Computed values

Within PBE+D3(BJ), a sheet of ZrSnSe₄ (space group P2/m, #10) (2 ML) is found to have a density of states within about 0.2 eV of the Fermi level of 0.215 states/eV per atom.
The (100) face of epsilon-dititanium nitride (t_film = 9.9 Å) was studied in r2SCAN, where its density of states within about 0.2 eV of the Fermi level equals 0.903 states/eV per atom.
Within PBE, the (110) surface of ScTaGe4 (space group F222) (4.5 Å film) is found to have a density of states within about 0.2 eV of the Fermi level of 0.474 states/eV per atom.
The (110) surface of B2 NiMn (space group Pm-3m) (10.1 Å film) was studied in revPBE, where its density of states within about 0.2 eV of the Fermi level equals 0.603 states/eV per atom, its spin polarisation near the Fermi level equals -31.51 % and its largest spin moment on one atom equals 3.773 μB.
Within r2SCAN, the (100) surface of Fe2CoNi (space group Imm2) (4.9 Å film) is found to have a density of states within about 0.2 eV of the Fermi level of 0.743 states/eV per atom, a spin polarisation near the Fermi level of -56.77 % and a largest spin moment on one atom of 3.095 μB.
The (100) face of MoCoNiSi₆ (space group I4mm, #107) (t_film = 7.3 Å) was studied in PBE, where its density of states within about 0.2 eV of the Fermi level equals 0.486 states/eV per atom.
A (100) film of tungsten monophosphide (WP) (roughly 9 angstroms thick) was studied in r2SCAN, where its density of states within about 0.2 eV of the Fermi level equals 0.524 states/eV per atom.
Within PBEsol, the (001) face of rock salt zirconium(IV) carbide (space group Fm-3m, #225) (t_film = 9.3 Å) is found to have a density of states within about 0.2 eV of the Fermi level of 0.185 states/eV per atom.
The (010) face of ordered W₀.₇₅Mo₀.₂₅ (space group Cmmm, #65) (t_film = 8.9 Å) was studied in LDA, where its density of states within about 0.2 eV of the Fermi level equals 0.724 states/eV per atom.
The (010) face of ordered NiGe₀.₅Si₀.₅ (space group Pmn2₁, #31) (t_film = 5.3 Å) was studied in PBE (remark: doubtful), where its density of states within about 0.2 eV of the Fermi level equals 0.682 states/eV per atom.
Within PBE, the (110) surface of Mo (space group Im-3m) (13.2 Å film) is found to have a density of states within about 0.2 eV of the Fermi level of 0.800 states/eV per atom.
Within PBEsol, the (001) face of W₂Mo (space group I4/mmm, #139) (t_film = 14.2 Å) is found to have a density of states within about 0.2 eV of the Fermi level of 0.811 states/eV per atom.
The (0001) face of RuCo₂ (space group P-3m1, #164) (t_film = 12.5 Å) was studied in vdW-DF-C09, where its density of states within about 0.2 eV of the Fermi level equals 1.638 states/eV per atom, its spin polarisation near the Fermi level equals -22.76 % and its largest spin moment on one atom equals 1.480 μB.
Within WC, the (10-10) surface of Ti2HfCN2 (space group P-3m1) (10.6 Å film) is found to have a density of states within about 0.2 eV of the Fermi level of 0.352 states/eV per atom.
The (010) face of NiVTe₄ (space group P2₁/m, #11) (t_film = 5.4 Å) was studied in PBE, where its density of states within about 0.2 eV of the Fermi level equals 0.403 states/eV per atom.
The (11-20) face of CoNiGe₂Si₂ (space group R3m, #160) (t_film = 5.8 Å) was studied in PBE, where its density of states within about 0.2 eV of the Fermi level equals 0.659 states/eV per atom.